Calculated properties

At the DFT (PBEsol) level, ruthenium on the cobalt site (site 1 of 3) in Co3NiAl3 [No. 160] (with 16.7% ruthenium) shows an a-axis lattice constant of 2.667 Å, a unit-cell edge length c of 42.08 Å, an average distance from the impurity site to the 12 nearest atoms of 2.628 Å and a relative change in volume per atom of 2.907 %.
According to DFT (r2SCAN), MoRu4Al3 [No. 139] has an a-axis lattice constant of 4.258 Å, a unit-cell edge length c of 12.04 Å, a density of 8.842 g/cm3, an average nearest-neighbour interatomic distance of 2.594 Å and a min. internuclear distance of 2.588 Å.
At the DFT (r2SCAN) level, Fe substituting for Sn in CaSnO3 [R-3] (1 in 8) shows an a-axis lattice constant of 5.470 Å, a unit-cell edge length c of 15.26 Å, an average distance from the impurity site to the 6 nearest atoms of 1.983 Å and a relative change in volume per atom of -1.403 %.
At the DFT (r2SCAN) level, lead on the antimony site in half-Heusler TiNiSb (substitution level 1/8) shows an a-axis lattice constant of 5.921 Å, an average distance from the impurity site to the 4 nearest atoms of 2.632 Å and a relative change in volume per atom of 0.515 %.